1. HfTiTe6 in Pm: rVV10 (remark: without LO-TO splitting) highest phonon wavenumber at q = 0 (without LO–TO splitting) 234 cm-1
2. Ge2 Si2 Sn1 in Cm: PET-OMAD-S (machine-learned potential) GH 34.74 GPa, VRH Young's modulus 88.51 GPa, ω_max(Γ) of the simulation cell 386.9 cm-1, excess enthalpy over a mechanical mixture of C2/m SnSi4 and C2/m SnGe4 9.266 meV atom⁻¹, Hill-averaged Poisson ratio 0.274, HV (empirical estimate) 5.246 GPa